{"compound": "amorphous In-Ga-Zn oxide (In:Ga:Zn = 2:3:1)", "system": "In atom (bonded to 5 O; to 6 O without the defect; 2.25 Å from the defect) at an O vacancy with one H 2.9 Å away (charge -1; as H on metal; the missing O was bonded to 1 In and 2 Ga; the metals nearest to the vacant site are Ga at 1.4 Å, Ga at 1.6 Å, In at 2.2 Å, Ga at 2.8 Å and Ga at 3.5 Å)", "method": "r2SCAN meta-GGA", "remark": "not checked against measurements; a learned potential made the glass; metals trap two of the electrons, and in HSE06 such forms are almost never as stable as charge +1; without the cell's charged background, about 0.2 eV higher per unit of positive charge; with the core hole its sign may differ", "initial-state In 1s core-level shift (CLS) from the mean In binding energy in the defect-free film [eV]": 0.69, "In 1s binding energy shift without final-state effects, relative to the same atom in the absence of the defect [eV]": 0.42}
{"compound": "a-InGaO (In:Ga = 2:1)", "system": "In atom (bonded to 6 O; 2.37 Å from the defect) at interstitial H (charge -1; as a hydroxyl; nearest metals In at 2.4 Å, In at 2.5 Å, In at 2.5 Å, In at 2.6 Å and Ga at 3.0 Å)", "method": "r2SCAN meta-GGA", "remark": "not checked against measurements; a learned potential made the glass; metals trap two of the electrons, and in HSE06 such forms are almost never as stable as charge +1; includes a lasting rearrangement of the glass; without the cell's charged background, about 0.2 eV higher per unit of positive charge; with the core hole its sign may differ", "initial-state In 1s core-level shift (CLS) from the mean In binding energy in the defect-free film [eV]": -0.37, "In 1s binding energy shift without final-state effects, relative to the same atom in the absence of the defect [eV]": 0.14}